r²SCAN ΔSCF predicts that Si on the Hf site paired with Nb on the Hf site in m-hafnium(IV) oxide (charge +1, atom: Nb with 7 O at 1.94 to 2.25 Å, part of the defect) (remark: such values missed their lab check, which had only other elements) has a Nb 3d core-level shift with respect to Nb_Hf in the +1 charge state of -0.35 eV, an initial-state contribution to the Nb 3d core-level shift relative to substitutional Nb on the Hf site in charge state +1 of -0.38 eV and a final-state component of the Nb 3d CLS (vs. Nb_Hf with q = +1) of 0.03 eV. ωB97M-V/SMD//B3LYP-D4 gives the third transition state in the aqueous cleavage of the Ge-O bond of Ge(GeH3)2(OH)-OGeH3 (a cluster model of germanium's native oxide) by H2O2 (keeping its O-O bond) (3 further explicit waters, etchant at 1 mol/L, associative path; at this point: Ge-O breaks and 2 H transfers) a Wiberg bond order between the central Ge and the leaving O of 0.42, an IAO net charge q(Ge) of the central atom of 0.88 e and an IAO partial charge of the leaving oxygen atom of -0.92 e. r²SCAN on HSE06 geometries predicts that Hf on the La site paired with Hf on the La site in hexagonal lanthanum sesquioxide (charge -1, spin 1/2, about C1 symmetry, nucleus: La with 7 O at 2.29 to 2.66 Å, 6.62 Å from the atom with the most spin) (remark: this charge is never the stable one; the cell is far too small for this state; the isotropic part lacks core polarization) has an isotropic hyperfine constant a_iso of ¹³⁹La of 22.3 MHz and a ¹³⁹La dipolar hyperfine term A_dip (A∥ = A_iso + 2A_dip) of -0.41 MHz. r²SCAN-D4/SMD//B3LYP-D4 with 12 explicit outer waters gives the formation of neutral [Fe(C3H2O4)(H2O)4] plus H2O and H⁺ from the [Fe(C3H3O4)(H2O)5]⁺ cation in water (ligand, in any protonation state: malonate) (remark: the same calculation in ωB97M-V/SMD missed its lab check; the method's mean absolute error on like measurements is 2.6 log units) an acidity constant pK_a at 25 °C of -0.5. RPBE//rev-vdW-DF2 predicts that the reaction Rh(MeCp)(chd)(g) + 53/2 N2O(g) → Rh(s) + 12 CO2(g) + 5 H2(g) + 53/2 N2(g) + 5/2 H2O(g) (chd: 1,3-cyclohexadiene) (remark: this method missed its lab check, putting depositions too far uphill) has a ΔE_el for the reaction of -63.38 eV, a Gibbs free energy of reaction at 200 °C and 1 bar partial pressure of each gas of -78.14 eV, a Gibbs free energy of reaction at 300 °C and 1 bar partial pressure of each gas of -80.79 eV and a Gibbs free energy of reaction at 400 °C and 1 bar partial pressure of each gas of -83.49 eV. optB88-vdW//rev-vdW-DF2 predicts that HI* dissociation to H* and I* on the Al-terminated Ni2Al3(10-11) surface (remark: the same calculation in rev-vdW-DF2 missed its lab check; the saddle is mainly another motion than the bond's breaking) has a barrier height from the adsorbed reactant to the transition state of 0.02 eV and a TS energy vs. gas-phase reactant of -0.44 eV. ωB97M-V/SMD//B3LYP-D4 predicts that the fourth transition state in the aqueous cleavage of the Si-N bond of SiF3-NHSiH3 (a cluster model of silicon nitride) by F⁻ (4 further explicit waters, etchant at 1 mol/L, associative path; at this point: Si-N breaks) has a Wiberg bond order between the central Si and the leaving N of 0.06, an IAO net charge q(Si) of the central atom of 2.02 e and an IAO partial charge of the leaving nitrogen atom of -1.01 e. rev-vdW-DF2 predicts that N2O_ad on the iridium (111) facet already bearing Cp ligands at a surface density of 1.9 nm⁻² (1.61 nm² cell) (remark: this method missed its lab check on clean surfaces; the layer rearranges into a lower form than its reference; the clean surface's cell may differ in width) has a change in adsorption energy relative to the clean surface (positive = weaker binding) of -0.28 eV. CCSD(T) with measured sublimation enthalpies predicts that the reaction Ru(tmm)(CO)3(g) + 4 O3(g) → Ru(s) + 5 CO2(g) + 2 CO(g) + 3 H2O(g) (tmm: trimethylenemethane) has a 298 K reaction enthalpy of -32.23 eV. r²SCAN with a full core hole predicts that an O atom (neighbours Ga at 1.86 Å (which has 4 O), Ga at 1.91 Å (4 O), Ga at 2.06 Å (5 O); 1.6 Å from the defect) at an O vacancy (charge +2; the missing O was bonded to 2 Ga and 1 Zn; nearest metals Ga at 2.0 Å, Ga at 2.1 Å, Zn at 2.5 Å, Ga at 3.6 Å and Zn at 3.7 Å) in amorphous Ga-Zn mixed oxide with a molar Ga-to-Zn ratio of 5:1 (1 eV broadening, energy scale calibrated to ZnO's measured peak) (remark: such values missed their lab check; a learned potential made the glass) has an O K-edge XANES onset energy at σ = 0.25 Mb of 532.58 eV, a centre of gravity of the oxygen K-edge X-ray absorption spectrum over 528–548 eV of 538.59 eV, a 1st peak energy in O K-XANES (of 3 peaks) of 533.8 eV, an O K-edge absorption peak energy (2nd of 3 peaks) of 536.8 eV and an O K-edge XAS peak energy E_peak (3rd of 3) of 545.7 eV. r²SCAN+rVV10 gives NH2 adsorbate on fluorinated anatase TiO2(001), σ(terminal F) = 4.7 nm⁻² (coverage 0.78 per nm², intact) (remark: the real surface's reconstruction is left out) an energy cost of deforming the surface to its adsorbed geometry of 0.72 eV, an adsorbate distortion energy of 0.03 eV, an interaction energy between the deformed adsorbate and the deformed surface of -1.85 eV, a nonlocal dispersion contribution to the adsorption energy of -0.18 eV, a change in zero-point energy upon adsorption of 0.13 eV and a highest harmonic vibrational frequency of the adsorbate of 3513 cm^-1. PBEsol on HSE06 geometries predicts that substitutional Fe in diamond-cubic germanium (space group No. 227) (at the measured lattice, charge -2, spin 2, about D2d symmetry, nucleus: Ge with 4 Ge at 2.43 to 2.45 Å, 6.17 Å from the atom with the most spin, mean of 4 alike) (remark: another electronic state than HSE06's) has an integrated spin magnetization in the atom's Voronoi volume of 0.019 electrons. r²SCAN predicts that a Zn atom (bonded to 4 O; 3.94 Å from the defect) at an O vacancy (charge 0; the missing O was bonded to 4 Zn; nearest metals Zn at 1.2 Å, Zn at 1.5 Å, Zn at 2.6 Å, Zn at 3.0 Å and Zn at 3.0 Å) in amorphous In-Zn mixed oxide with a molar In-to-Zn ratio of 1:3 (remark: not checked against measurements; a learned potential made the glass; it may ionize in a larger cell; includes a lasting rearrangement of the glass; with the core hole its sign may differ) has a Zn 1s binding energy shift without final-state effects, relative to the Zn average in the defect-free film of -0.22 eV and a ΔE_B(Zn 1s, initial state) with respect to the same site in the defect-free cell of 0.19 eV. PBEsol ΔSCF on HSE06 geometries gives an N atom (bonded to 3 Si at 1.68 to 1.86 Å; 2.9 Å from the defect's centre; 6.3 Å into the amorphous Si3N4 from the other interface) at an N vacancy (charge -3; 6.2 Å into the amorphous Si3N4 from the interface) in a stack of SiO2-on-Si3N4 structure (remark: atoms' shifts narrowly missed their lab check; one small model of the interface; not converged with the cell's size) a XPS binding-energy shift of N 1s from the same atom's defect-free value of -2.36 eV, a N 1s initial-state shift referenced to the same atom without the defect of -2.05 eV and a contribution of final-state screening to the nitrogen 1s XPS shift compared with the same atom without the defect of -0.31 eV. r²SCAN predicts that the O-O pair (interstitial O) in Mo (space group Im-3m) (108-site supercell) has an O–O distance in the lowest-energy configuration found of 2.30 Å. DD-r²SCAN gives Re on the Mg site in rock-salt magnesium monoxide (net spin 1 μB at charge +4 and 2 μB at charge +3) (remark: an unsure charge correction) a (4+/3+) defect level above the top of the valence band of 1.03 eV and a (4+/3+) defect level below the bottom of the conduction band of 7.59 eV. HSE06-D3(BJ)//r²SCAN+rVV10 with a CCSD(T) cluster correction predicts that the reaction O-B(OiPr)2* + H2O → O-B(OH)(OiPr)* + iPrOH (co-reactant's ligand exchange; following O-H* + B(OiPr)3 → O-B(OiPr)2* + iPrOH; the grafted B is bonded to one O of the surface) on hydroxylated α-cristobalite SiO2(101) (single silanols, 4.9 OH/nm²) (1.63 nm² cell) (remark: r2SCAN+rVV10 missed its lab check on barriers) has a reaction barrier with respect to the adsorbed initial state of 0.88 eV, a barrier height measured from the separated reactants of 0.28 eV, an activation barrier for the reverse reaction, starting from the adsorbed products of 0.61 eV and an overall activation energy (maximum energy increase from any state to any later state, including desorption) of 1.15 eV. r²SCAN gives In diffusion along the coincidence interface of Cu(111) with Si-terminated 3C-SiC(111) (matched at 13:9 surface cells, rotated by 13.9°, SiC strained by -1.4% and -1.4%) (remark: this method missed its lab check; an idealized interface) a segregation energy relative to the most stable site in bulk Cu (negative = favourable) of -0.06 eV. TASK on r²SCAN geometries predicts that the F-43m CdTe host with chlorine incorporated at 1.56% of the tellurium lattice positions (2.3×10²⁰ cm⁻³) (periodic array of neutral dopants, at the undoped r2SCAN+rVV10 lattice, no spin-orbit coupling) (remark: the same calculation in HSE06 missed its lab check) has a calculated energy gap change due to doping, between the band edges of host character of -0.060 eV. ωB97M(2)//PBE0-D3(BJ) predicts that the gas-phase reaction As(iPr)3 → AsH(iPr)2 + propene (remark: not checked against measurements) has a one-step enthalpy of the transition state relative to the reactants at 298 K of 274.9 kJ/mol. HSE06 on r²SCAN geometries predicts that Cr on Si's site at the Si core of the Lomer edge dislocation in SiC (carborundum) (space group No. 216) (Burgers vector 1/2⟨110⟩, line along ⟨110⟩, glide plane (001), core structure: 5/7 ring, one defect per 12.3 Å of line) (remark: not checked against measurements; the crystal between the cell's cores is strongly sheared) has a ground-state charge of the core-segregated defect with E_F at the middle of the band gap of 0.00 e, a ground-state charge of the defect in bulk material away from the dislocation, E_F at the middle of the band gap of 0.00 e, a 0/-1 charge-state transition energy at the dislocation core, referenced to the bulk valence band edge of 1.53 eV and a charge transition level ε(+1/0) in the bulk, relative to the VBM of 0.12 eV. r²SCAN gives an O atom (bonded to 2 In and 2 Zn; 2.84 Å from the defect) at an O vacancy holding one H (charge -1; as H on metal; the missing O was bonded to 1 In and 2 Zn; nearest metals Zn at 1.7 Å, Zn at 1.9 Å, In at 2.1 Å, Zn at 3.3 Å and Zn at 3.5 Å) in amorphous In-Zn mixed oxide with a molar In-to-Zn ratio of 1:1 (remark: such values missed their lab check; a learned potential made the glass; it may ionize in a larger cell; metals trap two of the electrons, and in HSE06 such forms are almost never as stable as charge +1) a nuclear quadrupole coupling constant C_Q of ¹⁷O of -1.23 MHz and a quadrupolar asymmetry parameter η_Q of 0.38. rev-vdW-DF2 predicts that the reaction SiHC(CH3)(NCH3)2* → Me-amd* + SiH* on Co(0001) (Me-amd: N,N'-dimethylacetamidinate) (remark: the saddle has no imaginary mode on a rigid slab) has a length of the breaking C-Si bond in the transition state of 2.31 Å, a net Bader charge on the adsorbate in the activated complex of -0.64 e and a zero-point energy contribution to the forward activation barrier of -0.02 eV. r²SCAN predicts that an O atom (bonded to 3 In and 2 Zn; 2.65 Å from the defect) at an O vacancy holding one H (charge -1; as H on metal; the missing O was bonded to 1 In and 3 Zn; nearest metals In at 1.6 Å, Zn at 2.0 Å, Zn at 2.0 Å, Zn at 2.2 Å and Zn at 3.1 Å) in amorphous In-Ga-Zn-O (In:Ga:Zn = 2:1:3) (remark: not checked against measurements; a learned potential made the glass; it may ionize in a larger cell; metals trap two of the electrons, and in HSE06 such forms are almost never as stable as charge +1; without the cell's charged background, about 0.2 eV higher per unit of positive charge; with the core hole its sign may differ) has an O 1s binding energy shift without final-state effects, relative to the O average in the defect-free film of -0.19 eV and a ΔE_B(O 1s, initial state) with respect to the same site in the defect-free cell of 0.21 eV. HSE06 ΔSCF on r²SCAN geometries gives a F self-interstitial paired with Na on the Ca site in CaF2 (calcium difluoride) (space group No. 225) (charge 0, atom: Na with 8 F at 2.18 to 2.81 Å, part of the defect) (remark: such values missed their lab check, which had only other elements) a Na 1s core-level shift with respect to Na_Ca in the -1 charge state of 0.52 eV. r²SCAN+rVV10//rev-vdW-DF2 gives SiHI2 adsorbed on Si-terminated MnP-type RhSi(011) (axes b < a < c) precovered with 12.6 Si per nm² (1.58 nm² cell) (remark: the same calculation in rev-vdW-DF2 missed its lab check on clean surfaces; an adsorbed state may be short-lived; the search may have missed a lower arrangement of the layer) a change in adsorption energy relative to the clean surface (positive = weaker binding) of 0.86 eV. optB86b-vdW predicts that a bilayer of GaSe-type GaInS2 (S-In-Ga-S from the bottom) on PtSe2 in AbC BccB stacking (sites lettered from the bottom, anions in capitals, strained to a common lattice) (remark: not checked against measurements; sensitive to the choice of valence shells) has an energy relative to AbC AbbA stacking of 5.17 meV per unit cell and a d_int (distance between the layers' facing atomic planes) of 3.043 Å. PBEsol with spin–orbit coupling + Landauer transport predicts that Ag at the Σ3 (112)[1-10] symmetric tilt grain boundary (coherent twin) in bcc W (substituting for W, 2.71 solute atoms per nm²) (remark: the same calculation in r2SCAN missed its lab check on pure metals' clean boundaries; may not be converged) has an excess specific resistance relative to the clean boundary of 0.31 fΩ m², a RA of 1.50 fΩ m², a mean electron reflectivity of 54.0 % and a Landauer G/A of 0.3599 ×10¹⁵ S/m². r²SCAN+rVV10 + harmonic transition-state theory on rescaled rev-vdW-DF2 geometries and vibrations predicts that outward diffusion of oxygen at the ε-TaN(10-11) surface with N termination (the most weakly bound atom of an adsorbed layer of 4.8 O atoms/nm² (4 per cell), with the others left on the surface, from its most stable site 2.15 to 4.3 Å deep to that up to 2.15 Å deep) (remark: not checked against measurements; the saddle leads to a state with a displaced host atom) has a log₁₀[k(200 °C)/s⁻¹] of -21.5, a log₁₀[k(300 °C)/s⁻¹] of -15.4 and a log₁₀[k(400 °C)/s⁻¹] of -11.2. LAK on r²SCAN geometries predicts that an O atom (bonded to 1 Ga and 3 Zn; 3.27 Å from the defect) at an O vacancy holding two H (charge +2; as one H on metal and a hydroxyl; the missing O was bonded to 4 Zn; nearest metals Zn at 1.8 Å, Zn at 2.1 Å, Zn at 2.7 Å, Zn at 2.9 Å and Ga at 3.5 Å) in amorphous In-Ga-Zn-O (In:Ga:Zn = 1:3:6) (remark: such values missed their lab check; a learned potential made the glass) has a nuclear quadrupole coupling constant C_Q of ¹⁷O of 1.46 MHz. r²SCAN gives a free-standing 0.81 nm diameter [100] nanowire of Ni2Si (dinickel silicide) (space group No. 62) (24 atoms per repeat, as Ni16Si8, 300 K, current along the wire) (remark: not checked against measurements; partly reconstructed from the ideal cut; very sensitive to the Fermi level) a ballistic conductance G_b of 2.33 G₀, an area-specific ballistic conductance G_bal/A of 0.349 ×10¹⁵ S/m², a ballistic conductance per unit area relative to bulk of 0.513 and a (σ/τ)/(σ/τ)_bulk at equal constant τ of 0.320. PBEsol predicts that Mg diffusion along the coincidence interface of Cu(111) with Ru(0001) (matched at 13:12 surface cells, rotated by 16.1°, Ru strained by -2.7% and -2.7%) (remark: the same calculation in r2SCAN missed its lab check; an idealized interface) has a segregation energy relative to the most stable site in bulk Cu (negative = favourable) of -0.19 eV.